formula, case, method, remark, log10(R_W(110)/R_ZnO) for uptake at 150 °C, log10(R_W(110)/R_ZnO) for uptake at 250 °C, log10(R_W(110)/R_ZnO) for uptake at 350 °C
"bare W(110) versus hydroxylated wurtzite ZnO(0001), with 5.6 bridging OH per nm²", "initial uptake of tetrakis(dimethylamido)hafnium with no inhibitor, under 10 Pa of precursor", transition-state theory on optB88-vdW//r2SCAN+rVV10 (no better than guessing on published processes), "r2SCAN+rVV10 missed its lab check on sticking probabilities; first steps on ideal surfaces, not a film's selectivity; this approach missed its lab check on selectivity; uptake on W(110) may be too high; uptake on ZnO may be too high", 0.0, 0.0, 0.0